Computed values

Zn₂STe (space group R3m) by GGA-PBEsol (remark: without LO-TO splitting) → top zone-centre optical mode 298 cm^-1
palladium nickel boride (Pd₂NiB₃) (space group Cmcm), +1% uniaxial strain along [010] by GGA-PBEsol → cell parameter a 3.170 Å, unit cell dimension b 23.40 Å, c lattice constant 3.047 Å, density 8.931 g cm⁻³, mean nearest-neighbour (NN) spacing 1.998 Å, shortest center-to-vertex distance in the B coordination polyhedron 1.743 Å
calcium niobium oxide (Ca₃NbO₄) (space group Pm-3m) by PET-OMat-S (machine-learned potential) → volume 13.4 A^3/atom
Ge₂N₂O (space group Cc), +0.5% uniaxial strain along [010] by WC → CBM effective mass 0.33 m₀
Pb₂Si₄C₅Ge (space group P3m1) by GGA-PBEsol (remark: doubtful: it includes the strain energy of another functional's geometry) → formation energy from the elements 0.36 eV atom⁻¹
α-sodium disulfide, +1% biaxial strain in the (0001) plane by DFT-LDA → calculated bandgap energy 0.69 eV
TiMoH (space group Cm), -2.4% biaxial strain in the (100) plane by MACE-MPA-0 (machine-learned potential) → volume 11.3 A^3/atom
ZrGeO4 (space group R-3m), +1.2% shear strain between [1-100] and [0001] by PET-MAD-S 1.6 (machine-learned potential) → ΔE vs. the undeformed cell 0.110 meV per atom, τ 0.153 GPa
cubic strontium stannate (space group Pm-3m), at 7.5 GPa by PW91 → CBM effective mass 0.22 m₀
lithium silver hydride (LiAgH₂) (space group R-3m) by PBE+D3 → formation energy from the elements -0.11 eV atom⁻¹
palladium antimonide (Pd₃Sb) (space group I-4) by r2SCAN meta-GGA (remark: doubtful: it includes the strain energy of another functional's geometry) → formation energy from the elements -0.36 eV atom⁻¹
PbZrO3 (space group P4mm), +0.75% biaxial strain in the (001) plane by GGA-PBEsol → out-of-plane strain ε⊥ for the (001) orientation -0.743 %
CuPt-ordered InGaSb₂, +1.2% uniaxial strain along [0001] by GGA-PBE → average transverse strain -0.241 %
cubic perovskite BTO, +3% uniaxial strain along [001] by GGA-PBE (remark: doubtful) → direction-averaged hole mass mh (harmonic mean) 1.167 m₀
alpha-silicon nitride, +2.4% uniaxial strain along [11-20], other dimensions held by GFN1-xTB (tight binding) (remark: doubtful) → direction-averaged hole mass mh (harmonic mean) 2.361 m₀
Hf₂S₃Te (space group P3m1) by PET-OMAD-S (machine-learned potential) (remark: doubtful: it includes the strain energy of another functional's geometry) → formation energy from the elements -1.40 eV atom⁻¹